Simulation summary

Crystal; Space group; Method; Result
Ca3MnNb3N8; R-3m; DFT-r2SCAN; "n(Mn 3d) per atom summed over filled states 5.1; occupied Mn 3d band center relative to the Fermi level -4.15 eV; n(Nb 4d) per atom summed over filled states 2.9; occupied Nb 4d band center relative to the Fermi level -4.74 eV; n(N 2p) per atom summed over filled states 4.3; occupied N 2p band center relative to the Fermi level -3.90 eV"
intermetallic TiNi5Pt6; Cmmm; DFT-r2SCAN; "n(Ti 3d) per atom summed over filled states 2.8; occupied Ti 3d band center relative to the Fermi level -3.05 eV; n(Ni 3d) per atom summed over filled states 8.7; occupied Ni 3d band center relative to the Fermi level -1.98 eV; n(Pt 5d) per atom summed over filled states 9.0; occupied Pt 5d band center relative to the Fermi level -3.85 eV"
C2H10N2O6P2Zn2; P2_1/c; r²SCAN+rVV10; "n(N 2p) per atom summed over filled states 4.1; normalized first moment of the occupied N 2p projected density of states about the VBM -4.61 eV; n(H 1s) per atom summed over filled states 0.7; normalized first moment of the occupied H 1s projected density of states about the VBM -4.61 eV; n(Zn 3d) per atom summed over filled states 9.9; normalized first moment of the occupied Zn 3d projected density of states about the VBM -3.95 eV"
As8Te9; R-3m; r²SCAN+rVV10; "n(Te 5p) per atom summed over filled states 4.1; occupied Te 5p band center relative to the Fermi level -3.22 eV"
La5Sb2AsN; P4/mmm; r²SCAN+rVV10; "n(La 5d) per atom summed over filled states 1.9; occupied La 5d band center relative to the Fermi level -2.26 eV; n(La 4f) per atom summed over filled states 0.2; occupied La 4f band center relative to the Fermi level -2.07 eV; n(Sb 5s) per atom summed over filled states 1.5; occupied Sb 5s band center relative to the Fermi level -9.36 eV"
KBaBiPoO6; P2_1/m; DFT-r2SCAN; "n(K 3p) per atom summed over filled states 6.0; occupied K 3p band center relative to the Fermi level -12.94 eV; n(Ba 5p) per atom summed over filled states 5.9; occupied Ba 5p band center relative to the Fermi level -11.49 eV; n(Bi 6s) per atom summed over filled states 1.6; occupied Bi 6s band center relative to the Fermi level -8.17 eV"
intermetallic LaSc2Ga6; P6/mmm; DFT-r2SCAN; "n(La 5d) per atom summed over filled states 2.3; occupied La 5d band center relative to the Fermi level -2.29 eV; n(La 4f) per atom summed over filled states 0.1; occupied La 4f band center relative to the Fermi level -1.78 eV; n(Sc 3d) per atom summed over filled states 1.7; occupied Sc 3d band center relative to the Fermi level -1.34 eV"
SrLuSi4N7; P63mc; DFT-r2SCAN; "n(Lu 5d) per atom summed over filled states 1.4; normalized first moment of the occupied Lu 5d projected density of states about the VBM -3.26 eV; n(Lu 4f) per atom summed over filled states 14; normalized first moment of the occupied Lu 4f projected density of states about the VBM -2.37 eV; n(Si 3p) per atom summed over filled states 1.1; normalized first moment of the occupied Si 3p projected density of states about the VBM -5.07 eV"